Relaxed structures from a DFT study of an Al vacancy near the interface of pseudomorphic Al0.5Ga0.5N on GaN(0001)

They can include metastable forms and reference structures, such as a clean host or a free molecule. Learned potentials proposed many of the starting structures, and made any amorphous part.

A periodic cell (Al39Ga120N160, net moment 1 μB), relaxed in r2SCAN:
319
Lattice="12.7344 0 0 0 11.0283 0 0 0 25.6158" pbc="T T T"
N 0.002 1.839 0.726
N 3.184 1.837 0.678
N 6.37 1.84 0.723
N 9.549 1.837 0.679
N 1.591 4.593 0.679
N 4.779 4.596 0.722
N 7.958 4.594 0.678
N 11.144 4.596 0.725
N 12.732 7.35 0.679
N 3.188 7.352 0.722
N 6.367 7.35 0.676
N 9.552 7.353 0.725
N 1.595 10.11 0.725
N 4.776 10.108 0.675
N 7.961 10.11 0.722
N 11.14 10.108 0.68
Ga 4.771 0.916 1.337
Ga 11.136 0.916 1.34
Ga 3.179 3.673 1.338
Ga 9.545 3.673 1.34
Ga 1.587 6.43 1.337
Ga 4.782 6.436 1.35
Ga 7.953 6.43 1.339
Ga 3.19 9.193 1.347
Ga 6.362 9.187 1.337
Ga 12.728 9.187 1.338
Ga 1.597 0.923 1.35
Ga 7.964 0.922 1.351
Ga 0.004 3.68 1.351
Ga 6.373 3.679 1.351
Ga 11.147 6.436 1.352
Ga 9.555 9.193 1.352
N 1.582 0.924 3.306
N 4.765 0.922 3.296
N 7.952 0.924 3.306
N 11.128 0.923 3.301
N 3.171 3.679 3.298
N 6.36 3.68 3.305
N 9.537 3.678 3.299
N 12.723 3.681 3.307
N 1.579 6.435 3.297
N 4.769 6.437 3.304
N 7.948 6.434 3.298
N 11.133 6.436 3.308
N 3.176 9.195 3.302
N 6.357 9.192 3.297
N 9.542 9.194 3.308
N 12.721 9.192 3.298
Ga 3.174 1.842 3.939
Ga 6.357 1.841 3.939
Ga 9.54 1.844 3.947
Ga 12.721 1.842 3.939
Ga 1.579 4.598 3.94
Ga 4.764 4.597 3.936
Ga 7.949 4.599 3.943
Ga 11.127 4.597 3.942
Ga 3.172 7.355 3.933
Ga 6.359 7.355 3.941
Ga 9.538 7.354 3.942
Ga 12.723 7.356 3.94
Ga 1.58 10.112 3.933
Ga 4.766 10.113 3.937
Ga 7.948 10.114 3.938
Ga 11.132 10.115 3.942
N 3.163 1.844 5.895
N 6.349 1.846 5.898
N 12.71 1.846 5.9
N 9.529 1.851 5.907
N 1.566 4.6 5.898
N 4.755 4.599 5.894
N 7.937 4.601 5.9
N 11.114 4.599 5.902
N 3.163 7.357 5.89
N 6.351 7.357 5.898
N 9.529 7.356 5.902
N 12.711 7.358 5.897
N 1.571 10.115 5.891
N 4.757 10.117 5.893
N 7.941 10.121 5.897
N 11.122 10.12 5.899
Ga 1.568 0.925 6.528
Ga 4.757 0.927 6.531
Ga 7.939 0.929 6.545
Ga 11.117 0.93 6.542
Ga 3.16 3.683 6.529
Ga 6.346 3.684 6.538
Ga 12.704 3.684 6.541
Ga 1.57 6.44 6.529
Ga 4.754 6.439 6.528
Ga 7.939 6.434 6.546
Ga 11.12 6.436 6.541
Ga 3.163 9.196 6.525
Ga 6.349 9.198 6.528
Ga 9.53 9.197 6.534
Ga 12.713 9.197 6.53
Ga 9.521 3.687 6.554
N 1.557 0.928 8.486
N 4.749 0.931 8.487
N 7.932 0.937 8.509
N 11.104 0.938 8.502
N 3.146 3.685 8.485
N 6.334 3.687 8.497
N 9.5 3.696 8.52
N 12.686 3.689 8.504
N 1.562 6.443 8.484
N 4.746 6.439 8.483
N 7.931 6.429 8.505
N 11.114 6.433 8.5
N 3.156 9.199 8.481
N 6.344 9.202 8.479
N 9.523 9.2 8.489
N 12.704 9.2 8.486
Ga 3.152 1.846 9.114
Ga 12.702 1.849 9.131
Ga 6.333 1.856 9.139
Ga 1.553 4.606 9.119
Ga 4.74 4.601 9.122
Ga 3.155 7.36 9.117
Ga 6.34 7.364 9.12
Ga 9.521 7.361 9.133
Ga 12.705 7.361 9.122
Ga 1.564 10.116 9.119
Ga 4.751 10.117 9.114
Ga 7.931 10.119 9.127
Ga 11.114 10.122 9.124
Ga 9.519 1.864 9.156
Ga 7.904 4.603 9.185
Ga 11.09 4.602 9.161
N 3.146 1.846 11.065
N 6.323 1.854 11.102
N 9.514 1.888 11.132
N 12.698 1.853 11.09
N 1.534 4.607 11.074
N 4.713 4.601 11.077
N 11.055 4.594 11.144
N 3.148 7.359 11.074
N 6.331 7.37 11.056
N 9.527 7.366 11.073
N 12.706 7.364 11.077
N 1.562 10.117 11.077
N 4.746 10.118 11.064
N 7.929 10.125 11.085
N 11.118 10.135 11.077
N 7.855 4.599 11.174
Ga 1.559 0.927 11.705
Ga 4.73 0.918 11.71
Ga 7.924 0.933 11.713
Ga 11.108 0.939 11.729
Ga 3.122 3.68 11.705
Ga 12.681 3.691 11.725
Ga 1.56 6.444 11.714
Ga 4.754 6.447 11.69
Ga 11.108 6.455 11.721
Ga 3.16 9.197 11.701
Ga 6.336 9.195 11.717
Ga 9.526 9.203 11.714
Ga 12.704 9.203 11.713
Ga 6.257 3.674 11.844
Ga 9.434 3.721 11.817
Ga 7.921 6.469 11.789
N 4.817 6.42 13.64
N 7.935 6.667 13.643
N 1.597 0.942 13.659
N 4.704 0.909 13.671
N 11.098 0.938 13.697
N 7.95 0.988 13.665
N 3.105 3.655 13.666
N 12.723 3.717 13.68
N 1.553 6.424 13.68
N 11.176 6.484 13.672
N 3.205 9.202 13.655
N 6.292 9.22 13.677
N 12.697 9.19 13.681
N 9.592 9.289 13.658
N 9.442 3.703 13.933
Al 3.156 1.844 14.249
Ga 6.318 1.929 14.207
Ga 4.83 4.515 14.163
Al 6.379 7.371 14.231
Ga 9.535 7.399 14.247
Al 9.528 1.796 14.322
Ga 12.725 1.859 14.289
Al 1.579 4.609 14.261
Ga 11.147 4.668 14.344
Ga 3.195 7.335 14.261
Al 0.004 7.373 14.265
Ga 1.589 10.112 14.272
Al 4.755 10.126 14.258
Ga 7.93 10.12 14.258
Al 11.149 10.136 14.266
N 8.154 4.068 14.549
N 8.114 4.425 15.963
N 3.164 1.816 16.146
N 6.358 7.317 16.136
N 9.557 1.772 16.197
N 0.052 1.855 16.247
N 6.413 1.851 16.177
N 1.6 4.576 16.157
N 4.877 4.588 16.152
N -0.001 7.335 16.161
N 3.241 7.358 16.221
N 9.629 7.377 16.22
N 1.641 10.123 16.233
N 4.754 10.085 16.154
N 8 10.118 16.222
N 11.138 10.084 16.162
N 11.242 4.622 16.282
Al 6.421 3.649 16.723
Ga 8.007 6.419 16.664
Al 1.619 0.916 16.798
Ga 4.782 0.911 16.777
Al 7.975 0.905 16.786
Ga 11.176 0.887 16.824
Ga 9.675 3.612 16.833
Al 0.063 3.675 16.816
Ga 3.224 3.668 16.769
Ga 1.613 6.428 16.8
Al 4.813 6.415 16.751
Al 11.183 6.449 16.811
Ga 0.017 9.181 16.806
Al 3.207 9.182 16.789
Ga 6.375 9.173 16.784
Al 9.574 9.193 16.787
N 6.458 3.696 18.621
N 1.653 0.932 18.691
N 4.772 0.898 18.741
N 8.01 0.931 18.68
N 0.074 3.687 18.705
N 3.193 3.654 18.735
N 4.834 6.434 18.652
N 7.957 6.374 18.667
N 11.208 6.452 18.7
N 3.241 9.201 18.684
N 6.357 9.156 18.745
N 9.605 9.204 18.684
N 11.139 0.888 18.776
N 9.56 3.643 18.765
N 1.586 6.409 18.759
N 12.726 9.166 18.765
Ga 0.037 1.833 19.341
Al 3.208 1.831 19.317
Ga 6.4 1.842 19.31
Al 9.569 1.816 19.331
Al 1.627 4.588 19.327
Ga 4.825 4.59 19.3
Al 7.991 4.583 19.309
Ga 11.191 4.599 19.338
Al 0.025 7.346 19.335
Ga 3.223 7.345 19.317
Al 6.394 7.324 19.28
Ga 9.572 7.342 19.302
Ga 1.625 10.106 19.331
Al 4.795 10.098 19.315
Ga 7.983 10.102 19.321
Al 11.159 10.092 19.335
N 3.169 1.813 21.211
N 9.532 1.809 21.22
N 1.583 4.568 21.219
N 7.944 4.568 21.201
N 6.357 7.317 21.184
N 12.72 7.326 21.226
N 4.76 10.084 21.209
N 11.123 10.079 21.225
N 0.051 1.849 21.299
N 6.417 1.857 21.273
N 4.835 4.604 21.266
N 11.196 4.607 21.294
N 3.24 7.363 21.281
N 9.593 7.361 21.271
N 1.643 10.122 21.292
N 8.005 10.121 21.283
Al 4.805 6.428 21.845
Ga 6.375 9.171 21.845
Al 1.617 0.916 21.862
Ga 4.786 0.909 21.852
Al 7.977 0.915 21.857
Ga 11.151 0.906 21.864
Al 0.028 3.674 21.864
Ga 3.201 3.666 21.855
Al 6.393 3.674 21.854
Ga 9.561 3.664 21.857
Ga 1.606 6.423 21.86
Ga 7.967 6.42 21.852
Al 11.162 6.433 21.857
Ga 0.01 9.18 21.864
Al 3.208 9.186 21.856
Al 9.568 9.183 21.855
N 6.416 3.694 23.749
N 4.825 6.449 23.743
N 1.64 0.937 23.757
N 4.753 0.896 23.812
N 8.003 0.936 23.752
N 11.117 0.896 23.821
N 0.048 3.695 23.758
N 3.164 3.654 23.814
N 9.526 3.653 23.816
N 1.57 6.41 23.818
N 7.934 6.409 23.811
N 11.187 6.452 23.753
N 3.231 9.207 23.752
N 6.342 9.163 23.808
N 9.595 9.206 23.752
N 12.71 9.168 23.822
Ga 0.015 1.838 24.39
Al 3.192 1.834 24.395
Ga 6.382 1.838 24.387
Al 9.555 1.833 24.396
Al 1.601 4.591 24.396
Ga 4.793 4.596 24.386
Al 7.966 4.591 24.395
Ga 11.157 4.596 24.388
Al 0.006 7.347 24.396
Al 6.374 7.346 24.392
Ga 3.202 7.351 24.384
Ga 9.564 7.352 24.388
Ga 1.608 10.109 24.389
Al 4.783 10.104 24.391
Ga 7.971 10.107 24.384
Al 11.147 10.104 24.397

A periodic cell (Al39Ga120N160, charge -1, net moment 2 μB), relaxed in r2SCAN:
319
Lattice="12.7344 0 0 0 11.0283 0 0 0 25.6158" pbc="T T T"
N 0.002 1.839 0.725
N 3.182 1.837 0.681
N 6.369 1.84 0.724
N 9.549 1.838 0.678
N 1.59 4.594 0.68
N 4.777 4.596 0.725
N 7.957 4.594 0.677
N 11.144 4.596 0.724
N 3.185 7.353 0.726
N 6.365 7.351 0.678
N 9.552 7.353 0.723
N 12.732 7.351 0.68
N 1.593 10.111 0.726
N 4.774 10.109 0.68
N 7.961 10.111 0.725
N 11.141 10.108 0.679
Ga 4.77 0.917 1.338
Ga 7.964 0.923 1.349
Ga 11.137 0.916 1.337
Ga 0.004 3.679 1.349
Ga 3.178 3.674 1.338
Ga 6.373 3.68 1.349
Ga 9.545 3.673 1.336
Ga 1.586 6.43 1.338
Ga 4.781 6.436 1.349
Ga 7.954 6.43 1.336
Ga 11.147 6.436 1.349
Ga 6.362 9.187 1.337
Ga 9.556 9.193 1.348
Ga 12.729 9.187 1.338
Ga 1.597 0.922 1.351
Ga 3.189 9.194 1.351
N 1.593 0.92 3.303
N 4.774 0.918 3.295
N 7.96 0.92 3.301
N 11.14 0.918 3.294
N 0.002 3.677 3.302
N 3.182 3.675 3.295
N 6.369 3.677 3.301
N 9.549 3.675 3.293
N 1.59 6.432 3.295
N 4.777 6.434 3.302
N 7.957 6.432 3.293
N 11.144 6.434 3.301
N 3.185 9.192 3.303
N 6.365 9.189 3.294
N 9.553 9.191 3.3
N 12.732 9.19 3.295
Ga 3.184 1.839 3.939
Ga 6.367 1.838 3.936
Ga 9.552 1.839 3.938
Ga 12.733 1.838 3.935
Ga 1.592 4.596 3.939
Ga 4.775 4.595 3.936
Ga 7.96 4.596 3.938
Ga 11.141 4.595 3.935
Ga 0 7.353 3.938
Ga 3.182 7.352 3.935
Ga 6.369 7.353 3.938
Ga 9.55 7.352 3.934
Ga 1.591 10.109 3.936
Ga 4.777 10.11 3.939
Ga 7.958 10.109 3.934
Ga 11.143 10.11 3.938
N 0 1.838 5.889
N 3.183 1.838 5.892
N 6.367 1.839 5.889
N 9.551 1.838 5.889
N 1.592 4.596 5.891
N 4.776 4.595 5.889
N 7.96 4.595 5.888
N 11.142 4.595 5.887
N 0 7.353 5.89
N 3.182 7.353 5.888
N 6.368 7.353 5.889
N 9.55 7.352 5.887
N 1.591 10.11 5.891
N 4.776 10.11 5.891
N 7.959 10.108 5.886
N 11.143 10.109 5.89
Ga 1.59 0.92 6.533
Ga 4.776 0.92 6.531
Ga 7.959 0.917 6.53
Ga 11.142 0.919 6.532
Ga 3.184 3.677 6.531
Ga 6.369 3.677 6.533
Ga 9.55 3.677 6.532
Ga 12.733 3.676 6.531
Ga 1.591 6.434 6.531
Ga 4.775 6.434 6.529
Ga 7.96 6.433 6.532
Ga 11.141 6.433 6.53
Ga -0.001 9.19 6.532
Ga 3.183 9.191 6.531
Ga 6.368 9.19 6.531
Ga 9.55 9.189 6.531
N 1.591 0.92 8.487
N 4.774 0.919 8.482
N 7.959 0.915 8.48
N 11.143 0.919 8.48
N -0.001 3.675 8.482
N 3.183 3.676 8.481
N 6.37 3.677 8.486
N 9.55 3.676 8.479
N 1.591 6.434 8.482
N 4.773 6.435 8.479
N 7.959 6.432 8.479
N 11.142 6.433 8.479
N 0 9.19 8.482
N 3.182 9.191 8.485
N 6.367 9.191 8.479
N 9.55 9.19 8.482
Ga 3.185 1.84 9.124
Ga 6.37 1.835 9.122
Ga 9.551 1.839 9.127
Ga 12.73 1.839 9.13
Ga 1.591 4.596 9.124
Ga 4.775 4.597 9.121
Ga 7.967 4.599 9.137
Ga 11.139 4.595 9.13
Ga 9.549 7.35 9.131
Ga 3.182 7.352 9.125
Ga 6.37 7.352 9.126
Ga 12.732 7.351 9.124
Ga 1.589 10.11 9.126
Ga 4.778 10.109 9.124
Ga 7.959 10.106 9.13
Ga 11.141 10.11 9.126
N 3.187 1.843 11.077
N 6.369 1.832 11.072
N 9.55 1.832 11.063
N 12.729 1.839 11.082
N 1.595 4.597 11.072
N 4.773 4.599 11.071
N 7.969 4.6 11.083
N 11.141 4.597 11.07
N 9.552 7.347 11.07
N 0.003 7.354 11.073
N 3.178 7.354 11.079
N 6.363 7.353 11.062
N 1.588 10.112 11.081
N 4.776 10.113 11.073
N 7.956 10.1 11.082
N 11.145 10.108 11.072
Ga 1.591 0.925 11.713
Ga 4.778 0.921 11.722
Ga 7.968 0.917 11.71
Ga 11.133 0.918 11.731
Ga 3.185 3.682 11.721
Ga 6.39 3.688 11.689
Ga 12.726 3.683 11.72
Ga 1.587 6.433 11.72
Ga 4.782 6.439 11.708
Ga 11.137 6.429 11.714
Ga 3.185 9.194 11.709
Ga 6.365 9.18 11.73
Ga 9.553 9.178 11.721
Ga 12.729 9.188 11.721
Ga 9.546 3.674 11.782
Ga 7.957 6.428 11.784
N 9.705 3.529 13.648
N 6.166 3.559 13.59
N 7.909 6.634 13.65
N 1.627 0.941 13.665
N 4.73 0.898 13.688
N 7.999 0.92 13.664
N 11.141 0.862 13.691
N 0.063 3.7 13.665
N 3.145 3.669 13.688
N 1.563 6.419 13.687
N 4.795 6.47 13.663
N 11.181 6.452 13.663
N 3.206 9.214 13.663
N 6.305 9.211 13.691
N 9.605 9.225 13.667
N 12.715 9.162 13.687
Al 3.184 1.849 14.265
Ga 6.389 1.793 14.293
Al 9.572 1.824 14.263
Ga 12.729 1.848 14.269
Al 1.591 4.602 14.268
Ga 4.755 4.638 14.295
Ga 11.12 4.585 14.267
Ga 9.532 7.333 14.267
Al 12.73 7.345 14.265
Ga 3.178 7.363 14.278
Al 6.369 7.374 14.264
Ga 1.589 10.115 14.276
Al 4.76 10.118 14.269
Ga 7.966 10.089 14.268
Al 11.157 10.095 14.27
N 3.149 1.824 16.166
N 6.393 1.84 16.246
N 9.524 1.797 16.171
N 0.032 1.857 16.239
N 1.561 4.581 16.168
N 4.793 4.62 16.247
N 11.184 4.616 16.241
N 6.317 7.348 16.171
N 12.704 7.332 16.167
N 3.209 7.373 16.243
N 9.59 7.376 16.242
N 1.62 10.129 16.241
N 4.732 10.094 16.169
N 7.988 10.122 16.24
N 11.118 10.084 16.171
N 7.921 4.572 16.407
Al 1.593 0.924 16.798
Ga 4.759 0.91 16.808
Al 7.969 0.915 16.802
Ga 11.142 0.908 16.802
Al 0.004 3.681 16.796
Ga 3.166 3.674 16.808
Al 6.333 3.656 16.798
Ga 9.571 3.654 16.765
Ga 1.582 6.431 16.806
Al 4.778 6.444 16.806
Al 11.144 6.433 16.796
Ga 7.951 6.46 16.765
Al 3.183 9.194 16.803
Ga 6.356 9.193 16.803
Al 9.558 9.191 16.796
Ga 12.728 9.181 16.806
N 1.627 0.939 18.697
N 7.993 0.937 18.701
N 0.038 3.696 18.697
N 6.386 3.688 18.703
N 4.806 6.455 18.703
N 11.179 6.454 18.698
N 3.216 9.211 18.701
N 9.586 9.213 18.698
N 4.739 0.899 18.771
N 11.115 0.897 18.77
N 3.148 3.658 18.771
N 9.527 3.651 18.762
N 1.559 6.415 18.771
N 7.925 6.425 18.763
N 6.331 9.176 18.77
N 12.704 9.17 18.771
Ga 0.007 1.843 19.331
Al 3.177 1.836 19.334
Ga 6.374 1.836 19.335
Al 9.549 1.834 19.326
Al 1.585 4.593 19.334
Ga 4.777 4.602 19.336
Al 7.956 4.594 19.303
Ga 11.149 4.598 19.325
Al 12.728 7.349 19.333
Ga 3.188 7.357 19.336
Al 6.363 7.353 19.328
Ga 9.557 7.356 19.325
Ga 1.597 10.115 19.334
Al 4.769 10.107 19.334
Ga 7.967 10.112 19.331
Al 11.139 10.106 19.331
N 3.147 1.818 21.229
N 9.515 1.816 21.224
N 1.556 4.575 21.229
N 7.922 4.574 21.211
N 6.33 7.332 21.226
N 12.699 7.332 21.229
N 4.738 10.089 21.229
N 11.107 10.088 21.228
N 0.032 1.856 21.298
N 6.398 1.855 21.299
N 4.805 4.614 21.3
N 11.174 4.613 21.295
N 3.213 7.371 21.3
N 9.582 7.37 21.295
N 1.623 10.128 21.299
N 7.99 10.127 21.298
Al 1.595 0.922 21.866
Ga 4.766 0.914 21.864
Al 7.964 0.921 21.863
Ga 11.133 0.914 21.86
Al 0.002 3.679 21.863
Ga 3.173 3.671 21.864
Al 6.373 3.68 21.858
Ga 9.539 3.672 21.853
Ga 1.582 6.428 21.864
Al 4.779 6.437 21.864
Ga 7.95 6.425 21.854
Al 11.145 6.435 21.861
Al 3.187 9.194 21.866
Ga 6.358 9.185 21.862
Al 9.555 9.191 21.862
Ga 12.725 9.185 21.863
N 1.628 0.94 23.762
N 4.74 0.9 23.825
N 7.995 0.94 23.759
N 11.108 0.899 23.822
N 0.036 3.697 23.76
N 3.149 3.656 23.825
N 6.404 3.698 23.756
N 9.515 3.656 23.818
N 1.557 6.413 23.825
N 7.924 6.412 23.818
N 4.811 6.455 23.76
N 11.178 6.454 23.758
N 3.219 9.212 23.762
N 6.332 9.171 23.823
N 9.587 9.211 23.759
N 12.7 9.17 23.824
Ga 0.004 1.841 24.389
Al 3.18 1.837 24.399
Ga 6.373 1.842 24.388
Al 9.548 1.838 24.395
Al 1.588 4.594 24.398
Ga 4.781 4.598 24.388
Al 7.956 4.594 24.394
Ga 11.146 4.598 24.387
Ga 3.188 7.355 24.39
Al 6.365 7.35 24.395
Ga 9.555 7.354 24.386
Al 12.731 7.351 24.397
Ga 1.596 10.112 24.39
Al 4.773 10.108 24.398
Ga 7.964 10.112 24.388
Al 11.139 10.108 24.397

A periodic cell (Al39Ga120N160, net moment 3 μB), relaxed in r2SCAN:
319
Lattice="12.7344 0 0 0 11.0283 0 0 0 25.6158" pbc="T T T"
N 0.001 1.839 0.729
N 3.182 1.837 0.684
N 6.369 1.84 0.728
N 9.549 1.838 0.682
N 1.59 4.594 0.684
N 4.777 4.596 0.728
N 7.957 4.594 0.682
N 11.144 4.596 0.728
N 3.185 7.354 0.729
N 6.365 7.351 0.682
N 9.552 7.353 0.728
N 12.732 7.352 0.684
N 1.593 10.111 0.729
N 4.773 10.109 0.684
N 7.96 10.111 0.729
N 11.141 10.109 0.683
Ga 4.77 0.917 1.339
Ga 11.137 0.917 1.339
Ga 3.178 3.673 1.339
Ga 9.545 3.673 1.339
Ga 1.586 6.431 1.339
Ga 7.953 6.43 1.338
Ga 6.362 9.187 1.339
Ga 12.729 9.188 1.339
Ga 1.597 0.923 1.352
Ga 7.964 0.923 1.351
Ga 0.005 3.68 1.351
Ga 6.372 3.68 1.351
Ga 4.781 6.436 1.351
Ga 11.147 6.436 1.351
Ga 3.189 9.194 1.352
Ga 9.556 9.194 1.351
N 1.594 0.921 3.305
N 4.774 0.919 3.298
N 7.961 0.921 3.305
N 11.141 0.919 3.297
N 0.002 3.678 3.305
N 3.182 3.676 3.298
N 6.369 3.678 3.305
N 9.549 3.676 3.297
N 1.59 6.433 3.297
N 4.777 6.435 3.305
N 7.957 6.433 3.297
N 11.144 6.435 3.305
N 3.185 9.192 3.305
N 6.365 9.19 3.297
N 9.553 9.192 3.304
N 12.733 9.19 3.297
Ga -0.001 1.838 3.933
Ga 3.185 1.839 3.937
Ga 6.366 1.838 3.933
Ga 9.552 1.839 3.936
Ga 1.593 4.596 3.936
Ga 4.775 4.595 3.933
Ga 7.96 4.596 3.936
Ga 11.142 4.595 3.932
Ga 0.001 7.354 3.936
Ga 3.183 7.353 3.933
Ga 6.368 7.353 3.936
Ga 9.55 7.352 3.932
Ga 1.591 10.11 3.934
Ga 4.776 10.11 3.937
Ga 7.958 10.109 3.932
Ga 11.144 10.11 3.936
N 0.001 1.838 5.89
N 3.184 1.839 5.893
N 6.367 1.839 5.891
N 9.552 1.839 5.892
N 1.593 4.596 5.892
N 4.776 4.595 5.891
N 7.96 4.596 5.892
N 11.143 4.595 5.89
N 0.002 7.354 5.891
N 3.183 7.353 5.89
N 6.368 7.353 5.892
N 9.551 7.353 5.89
N 1.592 10.11 5.891
N 4.776 10.11 5.892
N 7.959 10.109 5.888
N 11.144 10.11 5.892
Ga 1.592 0.92 6.527
Ga 4.775 0.92 6.526
Ga 7.959 0.918 6.523
Ga 11.144 0.92 6.525
Ga 0.001 3.676 6.524
Ga 3.184 3.677 6.525
Ga 6.367 3.676 6.525
Ga 9.552 3.677 6.524
Ga 1.593 6.434 6.525
Ga 4.774 6.434 6.523
Ga 7.96 6.434 6.524
Ga 11.143 6.434 6.522
Ga 0.001 9.191 6.526
Ga 3.183 9.191 6.526
Ga 6.368 9.192 6.525
Ga 9.55 9.191 6.524
N 1.592 0.921 8.486
N 4.775 0.92 8.481
N 7.959 0.917 8.48
N 11.145 0.919 8.48
N 0.002 3.676 8.482
N 3.184 3.677 8.481
N 6.368 3.677 8.485
N 9.552 3.676 8.481
N 1.593 6.434 8.481
N 4.773 6.435 8.479
N 7.96 6.434 8.481
N 11.145 6.435 8.478
N 0.001 9.192 8.481
N 3.183 9.191 8.484
N 6.367 9.192 8.48
N 9.551 9.192 8.481
Ga -0.001 1.839 9.12
Ga 3.185 1.84 9.118
Ga 6.367 1.835 9.114
Ga 9.552 1.836 9.111
Ga 1.594 4.597 9.115
Ga 4.773 4.597 9.114
Ga 7.962 4.597 9.112
Ga 11.145 4.597 9.112
Ga 0.002 7.354 9.114
Ga 3.182 7.353 9.118
Ga 6.366 7.354 9.11
Ga 9.553 7.354 9.112
Ga 1.591 10.11 9.119
Ga 4.776 10.111 9.116
Ga 7.958 10.108 9.119
Ga 11.144 10.111 9.115
N 3.188 1.842 11.074
N 6.369 1.834 11.07
N 9.551 1.834 11.062
N 12.731 1.839 11.079
N 1.596 4.598 11.07
N 4.774 4.599 11.07
N 7.965 4.598 11.078
N 11.145 4.599 11.065
N 0.004 7.356 11.07
N 3.181 7.353 11.077
N 6.365 7.353 11.061
N 9.555 7.352 11.065
N 1.59 10.111 11.078
N 4.777 10.112 11.071
N 7.956 10.104 11.079
N 11.146 10.111 11.07
Ga 1.593 0.923 11.706
Ga 4.776 0.92 11.717
Ga 7.962 0.918 11.704
Ga 11.139 0.918 11.716
Ga 0 3.68 11.704
Ga 3.185 3.679 11.717
Ga 6.378 3.682 11.692
Ga 9.549 3.678 11.705
Ga 1.59 6.433 11.714
Ga 4.777 6.436 11.703
Ga 7.96 6.43 11.705
Ga 11.145 6.435 11.7
Ga -0.001 9.191 11.714
Ga 3.184 9.193 11.704
Ga 6.363 9.186 11.716
Ga 9.554 9.188 11.705
N 9.744 3.528 13.61
N 6.192 3.575 13.598
N 7.928 6.675 13.61
N 1.623 0.94 13.66
N 4.733 0.891 13.684
N 7.99 0.923 13.661
N 11.126 0.883 13.684
N 0.047 3.696 13.658
N 3.139 3.662 13.684
N 1.56 6.417 13.683
N 4.794 6.459 13.66
N 11.184 6.457 13.657
N 3.208 9.209 13.659
N 6.319 9.188 13.684
N 9.594 9.221 13.659
N 12.71 9.17 13.683
Ga 0.001 1.843 14.275
Al 3.183 1.843 14.265
Ga 6.376 1.802 14.296
Al 9.552 1.791 14.283
Al 1.592 4.601 14.268
Ga 4.752 4.622 14.297
Ga 11.166 4.617 14.289
Al 0.007 7.355 14.266
Ga 3.174 7.358 14.28
Al 6.326 7.373 14.285
Ga 9.582 7.362 14.29
Ga 1.592 10.115 14.277
Al 4.761 10.112 14.269
Ga 7.959 10.095 14.277
Al 11.155 10.104 14.269
N 3.147 1.82 16.162
N 6.391 1.84 16.244
N 9.517 1.804 16.169
N 0.029 1.857 16.237
N 1.556 4.579 16.164
N 4.79 4.616 16.245
N 11.18 4.617 16.24
N 6.321 7.339 16.17
N 12.701 7.333 16.163
N 3.209 7.37 16.24
N 9.588 7.375 16.241
N 1.619 10.127 16.238
N 4.735 10.088 16.165
N 7.987 10.122 16.238
N 11.113 10.088 16.164
N 7.923 4.574 16.367
Al 1.594 0.922 16.802
Ga 4.757 0.908 16.812
Al 7.961 0.916 16.812
Ga 11.14 0.91 16.811
Al 0.006 3.678 16.805
Ga 3.165 3.67 16.812
Al 6.339 3.66 16.796
Ga 9.561 3.66 16.788
Ga 1.581 6.429 16.811
Al 4.773 6.437 16.814
Al 11.148 6.437 16.81
Ga 7.95 6.45 16.788
Al 3.183 9.192 16.806
Ga 6.354 9.191 16.812
Al 9.557 9.196 16.806
Ga 12.727 9.184 16.81
N 1.625 0.939 18.697
N 7.992 0.937 18.702
N 0.035 3.696 18.698
N 6.388 3.688 18.7
N 4.806 6.454 18.704
N 11.177 6.454 18.701
N 3.215 9.21 18.7
N 9.585 9.212 18.699
N 4.738 0.898 18.77
N 11.112 0.898 18.769
N 3.146 3.656 18.77
N 9.526 3.652 18.766
N 1.557 6.414 18.77
N 7.925 6.425 18.766
N 6.331 9.174 18.77
N 12.702 9.171 18.769
Ga 0.007 1.842 19.339
Al 3.175 1.835 19.339
Ga 6.371 1.837 19.34
Al 9.547 1.833 19.336
Al 1.584 4.592 19.34
Ga 4.776 4.6 19.341
Al 7.953 4.592 19.314
Ga 11.15 4.598 19.338
Al 12.729 7.349 19.34
Ga 3.187 7.357 19.342
Al 6.36 7.351 19.337
Ga 9.557 7.358 19.338
Ga 1.597 10.114 19.339
Al 4.767 10.106 19.34
Ga 7.965 10.112 19.341
Al 11.138 10.106 19.339
N 3.146 1.817 21.23
N 9.514 1.816 21.228
N 1.554 4.575 21.231
N 7.922 4.574 21.215
N 6.33 7.332 21.229
N 12.698 7.332 21.231
N 4.738 10.088 21.231
N 11.106 10.088 21.23
N 0.03 1.856 21.3
N 6.397 1.855 21.3
N 4.804 4.613 21.3
N 11.173 4.613 21.299
N 3.213 7.371 21.301
N 9.581 7.37 21.299
N 1.622 10.128 21.3
N 7.989 10.126 21.3
Al 1.595 0.922 21.871
Ga 4.764 0.913 21.869
Al 7.963 0.921 21.869
Ga 11.133 0.914 21.868
Al 0.003 3.679 21.87
Ga 3.173 3.67 21.87
Al 6.372 3.679 21.864
Ga 9.538 3.672 21.863
Ga 1.581 6.428 21.87
Al 4.778 6.436 21.87
Ga 7.949 6.425 21.863
Al 11.146 6.436 21.869
Al 3.186 9.193 21.871
Ga 6.357 9.185 21.869
Al 9.554 9.192 21.87
Ga 12.724 9.185 21.869
N 1.627 0.94 23.764
N 4.74 0.899 23.827
N 7.994 0.94 23.763
N 11.107 0.899 23.826
N 0.035 3.697 23.764
N 3.148 3.656 23.827
N 6.403 3.698 23.76
N 9.515 3.657 23.823
N 1.557 6.413 23.828
N 7.924 6.412 23.823
N 4.811 6.454 23.763
N 11.178 6.454 23.763
N 3.219 9.211 23.765
N 6.332 9.17 23.827
N 9.586 9.211 23.764
N 12.699 9.171 23.827
Ga 0.004 1.841 24.394
Al 3.18 1.837 24.402
Ga 6.372 1.842 24.392
Al 9.547 1.837 24.4
Al 1.588 4.594 24.402
Ga 4.78 4.598 24.393
Al 7.956 4.594 24.4
Ga 11.146 4.598 24.392
Ga 3.188 7.355 24.394
Al 6.364 7.35 24.4
Ga 9.555 7.354 24.392
Al 12.73 7.351 24.402
Ga 1.596 10.112 24.395
Al 4.772 10.108 24.402
Ga 7.963 10.112 24.393
Al 11.139 10.108 24.402
